Computed values

Ta-Pt-Al compound Ta2PtAl3 in R-3m, no. 166, neutral antisite Pt on the Ta sublattice (Pt_Ta), periodic cell with 24 atoms | r2SCAN meta-GGA | average nearest-neighbor outward relaxation at the defect site 0.012 angstrom | largest host-atom relaxation distance 0.066 angstrom
Ti2IrRh9 in P4/mmm, neutral Ti-on-Ir antisite, 48-atom cell | r2SCAN meta-GGA | average nearest-neighbor outward relaxation at the defect site 0.009 angstrom | largest host-atom relaxation distance 0.022 angstrom
calcium iridium oxide Ca2IrO4 in Cmmm, no. 65, neutral Ca vacancy (V_Ca), periodic cell with 28 atoms | r2SCAN meta-GGA | average nearest-neighbor outward relaxation at the defect site 0.123 angstrom | largest host-atom relaxation distance 0.218 angstrom
hafnium zirconium titanium sulfide HfZr2TiS8 in Cm, no. 8, neutral S vacancy (V_S) (site 6 of 8), periodic cell with 24 atoms | r2SCAN+D3(BJ) | average nearest-neighbor outward relaxation at the defect site 0.046 angstrom | largest host-atom relaxation distance 0.114 angstrom
NbPt6Ga in P4/mmm, neutral Ga vacancy, 32-atom cell | r2SCAN meta-GGA | average nearest-neighbor outward relaxation at the defect site -0.015 angstrom | largest host-atom relaxation distance 0.059 angstrom
palladium gallium fluoride PdGaF6 in P-1, no. 2, neutral F vacancy (V_F) (site 2 of 3), periodic cell with 32 atoms | r2SCAN meta-GGA | average nearest-neighbor outward relaxation at the defect site 0.045 angstrom | largest host-atom relaxation distance 0.393 angstrom
yttrium manganese tin oxide Y2MnSnO6 in R3, no. 146, neutral O vacancy (V_O) (site 2 of 2), periodic cell with 40 atoms | r2SCAN meta-GGA | average nearest-neighbor outward relaxation at the defect site 0.025 angstrom | largest host-atom relaxation distance 0.207 angstrom
BaPd2Au4 in I4/mmm, neutral Au vacancy, 28-atom cell | r2SCAN meta-GGA | average nearest-neighbor outward relaxation at the defect site -0.021 angstrom | largest host-atom relaxation distance 0.500 angstrom
lanthanum rhodium gallium silicide La2Rh3GaSi4 in P-4m2, no. 115, neutral Si vacancy (V_Si) (site 2 of 3), periodic cell with 30 atoms | r2SCAN meta-GGA | average nearest-neighbor outward relaxation at the defect site -0.113 angstrom | largest host-atom relaxation distance 0.114 angstrom
cobalt gold sulfide Co2AuS4 in I41/amd, no. 141, neutral Au vacancy (V_Au), periodic cell with 28 atoms | r2SCAN meta-GGA | average nearest-neighbor outward relaxation at the defect site -0.050 angstrom | largest host-atom relaxation distance 0.051 angstrom
cobalt gold nitride Co3AuN in Pm-3m, no. 221, neutral Co vacancy (V_Co), periodic cell with 35 atoms | r2SCAN meta-GGA | average nearest-neighbor outward relaxation at the defect site 0.030 angstrom | largest host-atom relaxation distance 0.053 angstrom
Nb3Zn in Pm-3n, neutral Zn vacancy, 32-atom cell | r2SCAN meta-GGA | average nearest-neighbor outward relaxation at the defect site 0.000 angstrom | largest host-atom relaxation distance 0.019 angstrom